Simulation summary

| Compound | Symmetry | System | Functional | Remark | Result | expt. |
|---|---|---|---|---|---|---|
| ordered MoSe0.75Te1.25 | Pm, #6 | Bi atom occupying a Mo lattice site (site 3 of 4), 1-in-8 replacement | rVV10 | - | a-axis lattice constant 6.262 angstrom; b 3.549 angstrom; c 14.04 angstrom; average distance from the impurity site to the 8 nearest atoms 3.076 angstrom; ΔV/V (per-atom volumes) 4.712 % | - |
| palladium disulfide | Pbca, #61 | - | r2SCAN | - | density of states N(E) averaged over approximately EF ± 0.4 eV 0.181 states/eV per atom | - |
| Cu2Ni | C2/m, #12 | (110) surface plane, d_slab = 9.9 Å | PBEsol | doubtful | density of states N(E) averaged over approximately EF ± 0.2 eV 0.702 states/eV per atom | - |
| zinc-blende Si0.5Ge0.5 | - | (110) surface plane, 7.8 Å layer with hydrogen surface passivation | HSE06@PBE | - | theoretical band gap Eg 1.8 eV | Si0.5Ge0.5 (alloy, amorphous): optical gap = 1.43 eV (film, hydrogenated a-Si,Ge:H, about 50 at.% Ge, magnetron sputtered, Tauc plot) |